HLE17 predicts that the (010) surface of GaAlBAs3 (Cm) (3.8 Å film) has a theoretical bandgap of 2.24 eV.

DFT-HSE06 predicts that the HfNi₂As₂ (11-20) surface (P-3m1) (d_slab = 7.9 Å) has a theoretical bandgap of 0.00 eV.